Calculations on Zn3S2Se [I-4m2, no. 119] (-1.5% biaxial strain parallel to (100)) with PBEsol on HSE06 bands with spin–orbit coupling (remark: doubtful) yield an electron mobility at 300 K (mean over directions) of 510.2 cm²/(V s), an electron mobility at 300 K (in the strained plane, on average) of 504.6 cm²/(V s), an electron mobility at 300 K (normal to the strained plane) of 521.5 cm²/(V s), a hole mobility at 300 K (mean over directions) of 74.37 cm²/(V s), a hole mobility at 300 K (in the strained plane, on average) of 97.76 cm²/(V s) and a hole mobility at 300 K (normal to the strained plane) of 27.58 cm²/(V s).
With PBEsol on HSE06 bands with spin–orbit coupling, we obtain for CsLi2As [R-3m, no. 166] an electron mobility at 300 K (mean over directions) of 101.5 cm²/(V s), an electron mobility at 300 K (in the basal plane) of 91.10 cm²/(V s) and an electron mobility at 300 K (along c) of 122.4 cm²/(V s).
Measurements on LiZnP (F-43m) find an electron mobility of 5.7 cm²/(V s) and a hole mobility of 25 cm²/(V s). With PBEsol on HSE06 bands with spin–orbit coupling, we obtain for LiZnP [F-43m] an electron mobility at 300 K (mean over directions) of 241.0 cm²/(V s) and a hole mobility at 300 K (mean over directions) of 138.1 cm²/(V s).
With PBEsol on HSE06 bands with spin–orbit coupling, we obtain for KBiTe2 [R-3m, no. 166] an electron mobility at 300 K (mean over directions) of 152.9 cm²/(V s), an electron mobility at 300 K (in the basal plane) of 209.4 cm²/(V s) and an electron mobility at 300 K (along c) of 40.04 cm²/(V s).